{"formula": "RuF5* + Zn* → RuF4* + ZnF* step on the (0001) surface of Ru", "xc": "RPBE//rev-vdW-DF2", "remark": "this method puts whole depositions too far uphill", "ΔE_rxn (species adsorbed separately) [eV]": -0.70}